First-principles data

Q: What does DFT-HSE06 give for Mg6SeS2Te3 in P31m ((0001) plane strained biaxially by -0.5%)?
A: The out-of-plane strain ε⊥ for the (0001) orientation is 0.429 %.